Simulation summary

formula; symmetry; system; functional; remark; result
[Pb(C2H3O2)(OH)(H2O)] dissolved in water; -; "roughly seesaw, singlet, ligand bound by 2 carboxyl O; ligand, in any protonation state: acetate"; ωB97M-V/SMD//B3LYP-D4 with no outer waters; -; "intrinsic atomic orbital charge on Pb 1.25 e; intrinsic atomic orbital charge on the acetate ligand -0.69 e; intrinsic atomic orbital charge on the water ligand 0.10 e; intrinsic atomic orbital charge on the hydroxide ligand -0.66 e; intrinsic atomic orbital charge on the most positive H 0.423 e"
HfO2, tetragonal, S.G. P42/nmc, cation sites 3.12% Ba and 6.25% Nb; -; no applied stress, one SQS realization with cell contents Hf29Nb2BaO64; r2SCAN; "the same calculation in r2SCAN+rVV10 missed its lab check; the tetragonal cell is distorted, and is tetragonal only on average"; energy relative to the polar Pca21 phase 43.0 meV per formula unit
bare θ-TaN(0001), Ta termination; -; ordered monolayer of the phosphonic acid C12H27O3P (R-PO(OH)2 → RPO3H* + ½ H2, R = dodecyl), areal density 3.36 nm⁻², 1-molecule supercell; BEEF-vdW on rev-vdW-DF2 geometries; "not checked against measurements; the uncoated surface has a lower, rebuilt form; a packing that reacted further is lower, so the layer may not last"; reaction energy per molecule (from the uncoated surface and the gas, negative if favourable) -3.29 eV
rearranged form of bare monoclinic ZrO2(001), after replacing 2.8 O per nm² by 2 Br each; -; reaction O(surface) + 2 HBr(g) → 2 Br(surface) + H2O(g), 1.07 nm² cell; RPBE//r2SCAN+rVV10; "not checked against measurements; a rebuilt layer, which a real surface needn't reach"; "mean reaction energy (from zero up to this coverage) -0.92 eV; mean reaction energy (from 0.9 per nm² up to this coverage) -0.38 eV"
N(CH3)2 on the (001) face of Al/Cu-terminated η2-CuAl in the b < c < a setting; -; -; rev-vdW-DF2; this method missed its lab check; formation energy (against CH4(g), NH3(g) and H2(g)) 0.72 eV
single-layer MoS2; -; one impact of a neutral 50 eV Ar atom, incident axis tilted 55° from the surface normal, two top-layer S atoms 1.18 and 1.53 Å off axis, slab T = 0 K, at the time step of largest force on the projectile; RPBE on r2SCAN geometries; "not checked against measurements; one trajectory, not a mean"; potential energy (relative to the slab at rest and the projectile far away) 11.49 eV
gaseous Se(NH2)(NHtBu); -; name: amido(tert-butylamido)selenium; B2GP-PLYP-D3(BJ)//ωB97X-D3(BJ); "not checked against measurements; the ion is at best metastable"; "adiabatic ionization energy 7.35 eV; adiabatic electron affinity -0.13 eV; anion vertical detachment energy 1.31 eV"
amorphous GeSe2; -; reaction Ge-Se + H2S → Ge-SH + H-Se of one molecule with one Ge-Se bond, at one 2.38 Å bond picked for a low product, with the attacked Ge bonded to 4 Se, and the leaving Se to 2 Ge at an angle of 81° to the bond; rev-vdW-DF2 on r2SCAN+rVV10 geometries; "barely checked against measurements; a learned potential made the glass; probably about 0.2 eV too low, to judge by coupled cluster on molecules"; "transition-state energy (relative to the free gas and the empty glass) 0.78 eV; activation barrier (from the molecule's lowest state beside the bond) 1.20 eV"
silicon-doped Hf0.75Zr0.25O2 in the polar Pca2_1 phase, Si on 6.25% of cation sites; -; zero external stress, one special quasi-random Hf23Zr7Si2O64 cell, domain-wall-free switching with interchange of the spacer and polar layers; r2SCAN; "the same calculation in r2SCAN+rVV10 missed its lab check; real films switch at far lower fields"; "intrinsic coercive field from the path's steepest slope (forward) 7.4 MV/cm; intrinsic coercive field from the path's steepest slope (backward) 11.4 MV/cm"
TaF* → Ta* + F* elementary step on the (10-12) facet of TaSi2 (Si termination, 3.9 Cl/nm² precoverage); -; lateral cell area: 1.53 nm²; rev-vdW-DF2; -; "Ta-F distance in the transition state (breaking bond) 2.78 Å; magnitude of the transition state's imaginary frequency (rigid slab) 60 cm-1; net Bader charge on the adsorbate in the transition state -0.18 e; zero-point correction to the forward barrier -0.01 eV"
amorphous In-Zn-O with In:Zn = 1:5; -; "metal with a share of the trapped electrons at an O vacancy holding one H (charge -1; with two electrons trapped on metals)"; r2SCAN ΔSCF; "not checked against measurements; a learned potential made the glass; without the cell's charged background, about 0.2 eV higher per unit of positive charge; most sites may ionize in a larger cell; some sites include a lasting rearrangement of the glass; most sites are probably less stable than at charge +1"; "core-level Zn 2p binding-energy shift (relative to its element's mean in the defect-free film, mean over the 4 sites where it's bonded to 2 O) 0.35 eV; core-level Zn 2p binding-energy shift (relative to its element's mean in the defect-free film, mean over the 4 sites where it's bonded to 2 O and 1 H) 0.54 eV; core-level Zn 2p binding-energy shift (relative to its element's mean in the defect-free film, mean over the 13 sites where it's bonded to 3 O) 0.00 eV"
β-Si3N4(0001) with 6.0 NH2 and 6.0 NH per nm²; -; "band of the wag of NH2 bonded to Hf and Si (mixed with the twist of NH2 bonded to Hf and Si; the higher in wavenumber of 2 such; one mode per cell) at the reacting site before the step N-H* + N-Hf(NH2)3* → (N)2Hf(NH2)2* + NH3 (earlier: HfCl4 binds at N-H and loses Cl as HCl, then NH3 replaces the grafted group's Cl with NH2, releasing HCl (three times)), 1.5 nm² cell"; r2SCAN+rVV10; not checked against measurements; infrared intensity (per cell, field normal to the surface) 20 km/mol
Si(OH)3–OSi(OSiH3)3 + H2O (aqueous Si–O cleavage, SiO2 cluster model); -; model with 3 extra explicit waters, reacting associatively in pure water; ωB97M-V/SMD//B3LYP-D4; this method missed its lab check; "electronic energy of the third intermediate relative to the separated reactants (adduct) 8.1 kJ/mol; electronic energy of the fourth transition state relative to the separated reactants (Si-O breaks) 10.8 kJ/mol; electronic energy of the product complex relative to the separated reactants -27.3 kJ/mol"
reaction AlH3(N(CH3)3)* → AlH2(N(CH3)3)* + H* on Al/Ni-terminated NiAl(110) precovered with 2.1 PF3 per nm²; -; lateral cell area: 0.94 nm²; rev-vdW-DF2; this method missed its lab check on clean surfaces' barriers; "activation barrier from the adsorbed reactant 0.07 eV; energy of the transition state relative to the gas-phase reactant -2.05 eV; energy of the transition state less that on the clean surface, both relative to the gas -0.20 eV"
cubic BAs; -; iron substitutional on boron (Fe_B), net magnetization 5 μB (q = 0), 4 μB (q = -1); r2SCAN + one-dimensional multiphonon theory with HSE06 coupling; "the spin is unsure; other routes probably dominate; depends on where the coupling is taken; such values missed their lab check badly, and real capture can be far faster"; direct multiphonon capture cross-section at 300 K (hole capture at charge -1) 7.4e-24 cm²
single Al adatom at a B-type step on Al(111) with Cu in every other edge site; -; -; transition-state theory on r2SCAN+rVV10; "this method missed its lab check on barriers; the added element's arrangement is assumed; only a scale, as the barrier is under 3 kT"; rate per path of hopping on the terrace (400 °C) 2.1e+11 s⁻¹
subsurface interstitial F under the Si/Ti-terminated C54-TiSi2(131) surface; -; axes a < b < c, the most weakly bound atom of an adsorbed layer of 5.4 F atoms/nm² (4 per cell), with the others left on the surface, most stable site 2.15 to 4.3 Å deep; BEEF-vdW on rescaled rev-vdW-DF2 geometries; "the same calculation in rev-vdW-DF2 missed its lab check on pure metals; metastable, as a structure with a displaced host atom lies lower"; energy relative to F on the surface 3.25 eV
reaction AlH3(N(CH3)3)* → AlH2(N(CH3)3)* + H* on Al/Ir-terminated IrAl(110) precovered with 15.6 Ir per nm²; -; lateral cell area: 1.02 nm²; harmonic transition-state theory on rev-vdW-DF2; "this method missed its lab check on clean surfaces' barriers; may be too fast, as any rise to the separated fragments isn't counted"; log10 of the reaction probability per collision from the gas (300 °C) 0.0
elementary step SiH4(ads) → SiH3(ads) + H(ads) on PF3-precovered (2.9 nm⁻²) δ-Ni2Si(100) with Ni termination, indexed in the b < a < c setting; -; lateral cell area: 1.05 nm²; optB88-vdW//rev-vdW-DF2; "not checked against measurements; the layer rearranges into a higher form than its reference, and a lower one may exist"; reaction energy (each species adsorbed separately) -0.16 eV
4H-SiC; P63mc; Ti on Si's site next to interstitial C, in its lowest form at each charge; HSE06; not checked against measurements; "lowest principal value of the elastic dipole (positive if it expands the crystal) (charge 0) 9.0 eV; middle principal value of the elastic dipole (positive if it expands the crystal) (charge 0) 20.0 eV; highest principal value of the elastic dipole (positive if it expands the crystal) (charge 0) 37.1 eV"
amorphous multicomponent oxide with In, Ga and Zn cations in a mole ratio of 3:2:1; -; "Ga atom (bonded to 4 O; 3.97 Å from the defect) at an O vacancy (charge +2; the missing O was bonded to 3 In and 1 Zn; nearest metals In at 2.3 Å, In at 2.3 Å, Zn at 2.5 Å, In at 2.5 Å and Ga at 3.4 Å)"; r2SCAN; "such values missed their lab check; a learned potential made the glass; includes a lasting rearrangement of the glass"; "quadrupole coupling C_Q of ⁷¹Ga 17.9 MHz; field-gradient asymmetry η 0.81"
4-layer stack of WSi2N4 in AbBcBbA BcCaCcB CaAbAaC BcCaCcB stacking; -; stacking sequence read from the bottom up, capital letters denote anions; optB86b-vdW; not checked against measurements; "valence band maximum relative to the vacuum above -5.164 eV; conduction band minimum relative to the vacuum above -3.375 eV"
amorphous In-Ga-O with In:Ga = 1:2; -; "O atom (bonded to 3 In and 1 Ga; 3.94 Å from the defect) at an O vacancy (charge +2; the missing O was bonded to 2 In and 1 Ga; nearest metals Ga at 2.1 Å, In at 2.2 Å, In at 2.4 Å, Ga at 2.9 Å and Ga at 3.4 Å)"; LAK on r2SCAN geometries; "such values missed their lab check; a learned potential made the glass; the sign means little, as η is near 1"; quadrupole coupling C_Q of ¹⁷O 1.46 MHz
HfZrO4; Pc; Si on Hf's site next to interstitial O, polar orthorhombic phase, Hf and Zr in alternate (001) planes, charge -1, spin 1/2, about C1 symmetry, nucleus: O with 2 Zr at 2.03 to 2.18 Å and 1 Hf at 2.12 Å, 4.57 Å from the atom with the most spin; HSE06; this charge is never the stable one; net p spin on the atom (in its PAW sphere) 0.015 electrons